First-principles data

Task: estimate the r2SCAN result for the (1 1 0) facet of fcc Th (8.8 Å slab).
Answer: density of states within about 0.2 eV of the Fermi energy 1.396 states/eV per atom

Task: estimate the PBEsol result for Nb substituting for W in WMo3 in P4/mmm (under +1.5% of biaxial strain in the (001) plane, 25% Nb).
Answer: density of states within about 0.4 eV of the Fermi energy 0.553 states/eV per atom

Task: estimate the PBE result for PdNi2 in P-3m1.
Answer: a-axis lattice constant 2.640 Å, c 6.258 Å, density 9.836 g/cc, avg. NN distance r_NN 2.513 Å and minimum atomic pair distance r_min 2.449 Å

Task: estimate the PBE+D3(BJ) result for a 2D sheet of SnGe2S3Se3 in P31m, no. 157 (3-layer) (remark: doubtful).
Answer: E_vac − E_VBM 5.40 eV

Task: estimate the PBEsol result for the (0 1 0) facet of ordered Sr0.25Ca0.75O in C2/m, no. 12 (3.4 Å slab).
Answer: avg. NN distance r_NN 2.156 Å, distance between the top and bottom atomic planes of the slab 2.417 Å and minimum atomic pair distance r_min 2.133 Å

Task: estimate the r2SCAN result for the (10-10) facet of wurtzite Si0.5Ge0.5 (6.8 Å layer with hydrogen surface passivation).
Answer: E_vac − E_VBM 4.67 eV

Q: What does PBE give for Cl_O (2-fold site) in BiNbO4 in Pnna, no. 52 (substituted fraction x = 1/32)?
A: The a-axis lattice constant is 5.911 Å, the unit-cell parameter b is 11.83 Å, the c is 5.216 Å, the mean dopant–nearest-neighbour distance is 2.570 Å and the relative change in volume per atom is 4.460 %.

Q: What does PBEsol give for the (10-10) facet of hcp Y (18.7 Å slab)?
A: The electron work function is 3.37 eV.
When Y (P63/mmc) is measured, the work function is 3.07 eV (thermionic).